First-principles data

According to transition-state theory on r2SCAN+rVV10, the reaction Ge-Ge + H2S → Ge-SH + H-Ge of one molecule with one Ge-Ge bond in vitreous GeSe (one 2.59 Å bond screened for low saddle-point energy, nearest neighbours 3 Se plus 1 Ge for the attacked Ge and 2 Se plus 2 Ge for the leaving Ge, whose remaining bonds lie 95°, 100° and 168° from this one) (remark: not checked against measurements; a learned potential made the glass; other bonds change too; a higher saddle may lie on the way; no tunnelling or back reaction) has a log10 of the attempt frequency in s⁻¹ at 900 °C, including the zero-point energy factor of 12.7. According to transition-state theory on r2SCAN+rVV10, the reaction S-S + H2O → S-OH + H-S of one molecule with one S-S bond in vitreous GeS2 (at a single 2.06 Å bond chosen to give a low transition state, with the attacked S bonded to 1 S and 1 Ge and the departing S bonded to 1 S and 1 Ge at 100° to the bond) (remark: not checked against measurements; a learned potential made the glass; other bonds change too; the highest of 2 saddles; rough, as the saddle's unstable mode wasn't resolved; no tunnelling or back reaction) has a log10 of the attempt frequency in s⁻¹ at 900 °C, including the zero-point energy factor of 10.6. According to transition-state theory on r2SCAN+rVV10, the reaction Se-Se + HBr → Se-Br + H-Se of one molecule with one Se-Se bond in vitreous GeSe2 (single bond picked as typical, 2.34 Å, attacked Se with Se/Ge neighbour counts 1/1, leaving Se with Se/Ge counts 1/1, angle 102° to the bond) (remark: not checked against measurements; a learned potential made the glass; the highest of 2 saddles; the attacked bond doesn't fully break; no tunnelling or back reaction) has a log10 of the attempt frequency in s⁻¹ at 900 °C, including the zero-point energy factor of 13.1. At the transition-state theory on r2SCAN+rVV10 level, the reaction As-Se + HCl → As-Cl + H-Se of one molecule with one As-Se bond in vitreous As2Se3 (one representative site, d(As–Se) = 2.42 Å, ∠As–Se–As = 100°, attacked As bound to 3 Se, leaving Se to 2 As) (remark: not checked against measurements; a learned potential made the glass; a higher saddle may lie on the way; no tunnelling or back reaction) shows a log10 of the attempt frequency in s⁻¹ at 900 °C, including the zero-point energy factor of 12.8.